DFT results

We ran PBEsol ΔSCF on r²SCAN+rVV10 geometries on a C atom (in CO; bonded to O, and to 3 Ir of the surface) of the adsorbed product of the step CCTBA → CO* + C11H10Co2O5* (CCTBA dissociates at its Co-C bond) on pristine Ir(111) (adsorbed at a surface density of 0.98 × 10¹⁴ per cm²) (remark: not checked against measurements; the product may have lower forms) and found that its core-level C 1s binding-energy shift (relative to C bonded to O and Co in gaseous CCTBA, a mean over 6 such atoms, after adding the adsorbate-free surface's work function) is -2.00 eV. When monolayer PbSnSSe in the SnS structure (Sn, Se above, Pb, S below) (optimized from a polar starting geometry) is calculated with HSE06 on r²SCAN+rVV10 geometries (remark: not checked against measurements), the VBM relative to the vacuum level above, at 0.84 of the Γ–X line measured from Γ is -4.769 eV and the conduction-band minimum (CBM) located 0.84 of the way from Γ to Y, measured from the upper-surface vacuum level is -3.185 eV.